{"compound": "substrate-free ultrathin film of anatase-type TiO2 (parent space group I41/amd, (101) orientation, 6 cation layers)", "system": "2 × 1 lateral cell, no adsorbates, 2 N-for-O substitutions and 1 O vacancy per 39 Å² of cell area, dopants in the outermost cation plane", "method": "r2SCAN on r2SCAN+rVV10 geometries", "remark": "not checked against measurements", "N dopant formation energy with NH3 as the source and H2O as the sink [eV per N]": 2.531, "Δ(E_vac,near − E_vac,far) on doping (faces near to and far from the dopants) [eV]": -0.82}
{"compound": "a free-standing (101) film of 6 cation layers cut from tetragonal (P42/nmc) ZrO2", "system": "indexed on a 3.6 × 3.6 × 5.2 Å cell, bare, doped with 1 N for O and 1 F for O per 45 Å² cell, dopants in the second cation layer", "method": "one-shot HSE06 on r2SCAN+rVV10 orbitals and geometries", "remark": "not checked against measurements", "N substitution energy, HF and NH3 consumed and H2O produced [eV per N]": 1.479}
{"compound": "a free-standing (001) film of 6 cation layers cut from polar orthorhombic (Pca21) Hf0.5Zr0.5O2", "system": "polar axis c, Hf and Zr in alternate planes, 1×2 cell, with 2 × (OH⁻ added on the positive face and H⁺ added on the negative face), doped with 1 N for O and 1 F for O per 53 Å² cell, dopants in the outermost cation layer at the polarization's negative face", "method": "r2SCAN+rVV10", "remark": "not checked against measurements", "N substitution energy, HF and NH3 consumed and H2O produced [eV per N]": 0.126}
{"compound": "freestanding HfO2 membrane with (001) faces and 6 cation layers, derived from the monoclinic P21/c polymorph", "system": "2×1 cell, bare, doped with 1 N for O and 1 F for O per 53 Å² cell, dopants in the middle layers", "method": "one-shot HSE06 on r2SCAN+rVV10 orbitals and geometries", "remark": "not checked against measurements", "N substitution energy, HF and NH3 consumed and H2O produced [eV per N]": 1.870}